formula  symmetry  method  energy of formation [eV/atom]
A15 vanadium-gallium  No. 223  HSE06  -0.22
Ti2BiKO6  No. 25  r2SCAN  -2.69